{"compound": "Y₃GaN₂", "space_group": "P6₃/mmc", "method": "r2SCAN", "width of the hyperbolic region [eV]": 0.60, "average interband contribution to Im(ε) in the 800–2500 nm range": 13}